Calculated properties

HfZr₂NbTi₄Si₈ (Pmm2, No. 25) by DFT (PBE) -> average distance between Hf and its 12 nearest neighbours 2.914 angstrom